Simulation summary

## LaBiO4 [C2/c]
r²SCAN results
C46: -4.3 GPa

## V4MoCr5 [P4/mmm]
r²SCAN results
C11: 302 GPa
C12: 60.2 GPa
C13: 77.7 GPa
C33: 294 GPa
C44: 44.0 GPa
C66: 57.0 GPa

## MgMnP2O7 [C2]
r2SCAN+U results
C44: 88.7 GPa
C55: 72.8 GPa
C66: 29.7 GPa
C15: 7.7 GPa
C25: 21.3 GPa
C35: 16.0 GPa

## AgB2PO6 [C2/c]
r2SCAN+rVV10 results
C44: 35.1 GPa
C55: 31.2 GPa
C66: 18.8 GPa
C15: 1.7 GPa
C25: 4.9 GPa
C35: -21.7 GPa

## LiYbW2O8 [P2/c]
r²SCAN results
C44: 33.0 GPa
C55: 47.2 GPa
C66: 59.9 GPa
C15: -9.5 GPa
C25: 22.0 GPa
C35: -4.5 GPa

## Y2PSe [R-3m]
r²SCAN results
C11: 160 GPa
C12: 42.2 GPa
C13: 56.7 GPa
C33: 139 GPa
C44: 70.9 GPa
C14: 21.6 GPa

## europium(II) thiocyanate [C2/c]
r²SCAN results
C11: 45.5 GPa
C12: 26.4 GPa
C13: 15.3 GPa
C22: 54.8 GPa
C23: 21.6 GPa
C33: 54.2 GPa

## Zr3Zn4Ga2 [C2/m]
r²SCAN results
C46: 4.3 GPa

## YbPdSn2 [Cmcm]
r²SCAN results
C44: 15.1 GPa
C55: 59.4 GPa
C66: 21.6 GPa

## La12ScSn3 [P4/mmm]
r²SCAN results
C11: 59.4 GPa
C12: 27.8 GPa
C13: 26.2 GPa
C33: 61.1 GPa
C44: 26.4 GPa
C66: 28.8 GPa

## La3PO3 [C2/m]
r²SCAN results
C11: 124 GPa
C12: 54.0 GPa
C13: 74.6 GPa
C22: 166 GPa
C23: 67.9 GPa
C33: 120 GPa

## Sc2Nb3Ge4 [Pnma]
r²SCAN results
C11: 277 GPa
C12: 71.2 GPa
C13: 80.2 GPa
C22: 282 GPa
C23: 89.1 GPa
C33: 262 GPa